DFT results

Within r2SCAN, BeMg3S2Te2 in R3m is found to have an elastic Debye temperature of 282.4 K.
Co3CuN in Pm-3m was studied in LDA (remark: doubtful), where its formation energy equals -0.1 eV/atom.
monoclinic Sb<sub>2</sub>Sr in #11 was studied in r2SCAN, where its density of states within about 0.4 eV of the Fermi level equals 0.164 states/eV per atom.
Within PBEsol, LiBa2AuAs2 in P-6m2 is found to have a formation energy of -1.0 eV/atom.
Y3PdNiCuSi3 in P-6 (-1.2% biaxial strain in the (0001) plane) was studied in CHGNet 0.3.0 (machine-learned potential), where its energy relative to the unstrained cell equals 1.619 meV/atom and its mean in-plane stress, positive in tension equals -1.244 GPa.
cubic Ba<sub>2</sub>BiFeO<sub>6</sub> in #225 was studied in PBEsol+DMFT (remark: not the ground state), where its theoretical band gap equals 0.0 eV.
Within r2SCAN, V6Cu3Ag in Amm2 is found to have a longest distance from Ag to its first shell of neighbours of 3.042 Å.
Within HSE06, rhombohedral Ni<sub>6</sub>Ti<sub>7</sub> in #166 (+1.5% biaxial strain parallel to (0001)) is found to have a theoretical band gap of 0.0 eV.